formula; symmetry; system; method; remark; ω_max(Γ) [cm-1]
BiO12Y6; R-3; -4.5% (11-20) biaxial strain; r²SCAN; without LO-TO splitting; 690
K2Li2Te4Zr; C222; -; GGA-PBEsol; without LO-TO splitting; 380
CaCu2; Imma; -; GGA-PBEsol; without LO-TO splitting; 218
Sc3NiZn2; P4/mmm; -; GGA-PBEsol; without LO-TO splitting; 256
CaF2-type NiSi2; -; +4.5% shear, axes [110] and [001]; optB88-vdW; without LO-TO splitting; 317
GeHfO8Si2; Cmm2; -; PET-OMat-S (machine-learned potential); without LO-TO splitting; 859
NiTa2W; P4/mmm; -; GGA-PBEsol; without LO-TO splitting; 201
CuIrNi; I4mm; at p = 7.5 GPa; PET-OMat-S (machine-learned potential); without LO-TO splitting; 273
MnZrF6; R-3; on the lattice of MnVF6; PET-OMat-S (machine-learned potential); without LO-TO splitting; 612
AuGaHfPd; F-43m; -; GGA-PBEsol; without LO-TO splitting; 136
Mo2SSe7W2; P3m1; -; r²SCAN+rVV10; without LO-TO splitting; 436
BrCl3Fr6H2; Cm; +1.5% (100) biaxial strain; GGA-PBEsol; without LO-TO splitting; 527